BaZnOS in Pca21, (110) surface, 10.2 Å film by GAM (remark: doubtful: it includes the strain energy of another functional's geometry) → surface energy γ 0.44 J m-2
Au3Ag2In in Pmmn, (100) surface, 9.6 Å film by WC (remark: doubtful: it includes the strain energy of another functional's geometry) → surface energy γ 1.08 J m-2